* osbornite (TiN): PBEsol electronic density of states near the Fermi level (within about 0.2 eV) 0.401 states/eV per atom, avg. Fermi velocity v_F 7.355 10⁵ m/s
* Pt6GeSi2 [P-62m], under uniaxial strain of -3% in the [11-20] direction, other dimensions fixed: PBE electronic density of states near the Fermi level (within about 0.2 eV) 0.204 states/eV per atom
* Tl2SbBi [P4/mmm], uniaxial strain ∥ [001]: +2%: PBEsol electronic density of states near the Fermi level (within about 0.2 eV) 0.525 states/eV per atom, avg. Fermi velocity v_F 6.478 10⁵ m/s, E_strain 1.421 meV per atom, stress along the uniaxial loading direction (positive for tension) 0.506 GPa
* Ga4N [Pm-3m], on the lattice of Fe4N: PBE electronic density of states near the Fermi level (within about 0.2 eV) 0.344 states/eV per atom
* MgCuPI [Pmm2]: PBE electronic density of states near the Fermi level (within about 0.2 eV) 0.494 states/eV per atom, avg. Fermi velocity v_F 3.217 10⁵ m/s
* ordered VS1.5Se0.5, nanosheet: PBEsol electronic density of states near the Fermi level (within about 0.2 eV) 0.660 states/eV per atom, DOS spin polarization near E_F -5.80 %, maximum local spin moment 0.352 μB
* Zn3TlPAs2 [P-6m2]: optB88-vdW electronic density of states near the Fermi level (within about 0.2 eV) 0.479 states/eV per atom
* FeB-type TiSi, uniaxial strain ∥ [001]: +3%: PBEsol electronic density of states near the Fermi level (within about 0.2 eV) 0.350 states/eV per atom
* Hf2Rh3Pt3B2 [P4mm]: LDA electronic density of states near the Fermi level (within about 0.2 eV) 0.342 states/eV per atom
* TiTaCo6 [P4/mmm], sheared by +2.25% between the [110] and [001] axes: r²SCAN electronic density of states near the Fermi level (within about 0.2 eV) 0.801 states/eV per atom, E_strain 3.292 meV per atom, shearing stress (τ) 4.109 GPa
* TiTaCN [P3m1]: PBE electronic density of states near the Fermi level (within about 0.2 eV) 0.763 states/eV per atom, avg. Fermi velocity v_F 2.519 10⁵ m/s
* HfPtSe4 [C2/m], (100) biaxial strain, ε = -0.8%: rev-vdW-DF2 electronic density of states near the Fermi level (within about 0.2 eV) 0.143 states/eV per atom, E_strain 1.112 meV per atom, average in-plane stress (tensile positive) -0.879 GPa